Simulation summary

Ca2La3Sn3 [P63/mcm, no. 193]
functional: r²SCAN
mean Bader atomic volume of calcium: 15.9 Å³
mean Bader atomic volume of lanthanum: 30.0 Å³
mean Bader atomic volume of tin: 48.8 Å³

ordered K1.5Li0.5ThO3 [C2/m, no. 12]
functional: r²SCAN
mean Bader atomic volume of potassium: 19.3 Å³
mean Bader atomic volume of lithium: 4.3 Å³
mean Bader atomic volume of thorium: 18.5 Å³
mean Bader atomic volume of oxygen: 18.1 Å³

Mn3Fe2Ti(PO4)6 [P1, no. 1]
functional: r2SCAN+U
mean Bader atomic volume of manganese: 7.4 Å³
mean Bader atomic volume of iron: 11.3 Å³
mean Bader atomic volume of titanium: 6.7 Å³
mean Bader atomic volume of phosphorus: 2.8 Å³
mean Bader atomic volume of oxygen: 15.0 Å³

AuNbS2 [P-6m2]
functional: r²SCAN
mean Bader atomic volume of gold: 23.4 Å³
mean Bader atomic volume of niobium: 13.2 Å³
mean Bader atomic volume of sulfur: 19.3 Å³

Hf5Fe6Al [Immm, no. 71]
functional: r²SCAN
mean Bader atomic volume of hafnium: 13.2 Å³
mean Bader atomic volume of iron: 16.7 Å³
mean Bader atomic volume of aluminum: 9.0 Å³

C12H14N2O5 [P-1, no. 2]
functional: r2SCAN+rVV10
mean Bader atomic volume of carbon: 8.7 Å³
mean Bader atomic volume of hydrogen: 4.8 Å³
mean Bader atomic volume of oxygen: 17.4 Å³
mean Bader atomic volume of nitrogen: 10.8 Å³

Au2TiAl [P4/mmm]
functional: r²SCAN
mean Bader atomic volume of gold: 24.0 Å³
mean Bader atomic volume of titanium: 11.0 Å³
mean Bader atomic volume of aluminum: 6.9 Å³

Bi4As3 [R-3m]
functional: r2SCAN+rVV10
mean Bader atomic volume of bismuth: 29.2 Å³
mean Bader atomic volume of arsenic: 25.6 Å³

Ti6IrPt5 [C2/m, no. 12]
functional: r²SCAN
mean Bader atomic volume of titanium: 9.7 Å³
mean Bader atomic volume of iridium: 21.0 Å³
mean Bader atomic volume of platinum: 20.9 Å³

Sr3(BH4)3(BO3) [Cmc21, no. 36]
functional: r²SCAN
mean Bader atomic volume of strontium: 17.8 Å³
mean Bader atomic volume of hydrogen: 10.3 Å³
mean Bader atomic volume of boron: 3.3 Å³
mean Bader atomic volume of oxygen: 16.7 Å³

Ru3Be17 [Im-3]
functional: r²SCAN
mean Bader atomic volume of ruthenium: 38.4 Å³
mean Bader atomic volume of beryllium: 2.8 Å³

Hf2Ir3Si [R-3m, no. 166]
functional: r²SCAN
mean Bader atomic volume of hafnium: 13.0 Å³
mean Bader atomic volume of iridium: 19.7 Å³
mean Bader atomic volume of silicon: 10.5 Å³